DFT results

Formula & Symmetry & Theory & Result \\
\hline
CsNaVF2Br4 & I-4m2, tetragonal & HSE & ρ 3.418 g cm⁻³; average nearest-neighbor distance 2.503 Å; cell length a 7.641 Å; lattice parameter c 9.394 Å; ⟨dNN⟩ (Na site, 12-fold coordination) 3.678 Å \\
Hf3Co2Ir2Si5 & Pmm2, orthorhombic & r²SCAN & ρ 10.10 g cm⁻³; average nearest-neighbor distance 2.407 Å; cell length a 4.092 Å; lattice parameter b 7.894 Å; lattice parameter c 5.999 Å; ⟨dNN⟩ (Ir site, 8-fold coordination) 2.606 Å \\
Cd2Al2S2Se3 & P-3m1, trigonal & r2SCAN+D3(BJ) & ρ 4.636 g cm⁻³; average nearest-neighbor distance 2.409 Å; cell length a 3.884 Å; lattice parameter c 15.90 Å; ⟨dNN⟩ (Cd site, 6-fold coordination) 2.729 Å \\
Pb2YSbO6 & Fm-3m, cubic & HSE & ρ 8.315 g cm⁻³; average nearest-neighbor distance 2.186 Å; cell length a 8.320 Å; ⟨dNN⟩ (Pb site, 12-fold coordination) 2.944 Å \\
Hf2NbVO8F2 & Cm, monoclinic & HSE & ρ 4.674 g cm⁻³; average nearest-neighbor distance 1.841 Å; cell length a 9.266 Å; lattice parameter b 6.949 Å; lattice parameter c 8.553 Å; interaxial angle β in the conventional cell 120.6 degrees \\
Ca3V2O7 & I4/mmm, tetragonal & r²SCAN & ρ 4.022 g cm⁻³; average nearest-neighbor distance 2.024 Å; cell length a 3.779 Å; lattice parameter c 19.32 Å; d_avg (Ca site to first-shell neighbours) 2.610 Å \\
ZrV2WN2 & P2_1/m, monoclinic & r²SCAN & ρ 9.480 g cm⁻³; average nearest-neighbor distance 2.106 Å \\
Sc3In3TiSe8 & R-3m, rhombohedral & GGA-PBEsol & ρ 5.248 g cm⁻³; average nearest-neighbor distance 2.712 Å; cell length a 7.553 Å; lattice parameter c 22.27 Å; ⟨dNN⟩ (Ti site, 6-fold coordination) 2.590 Å \\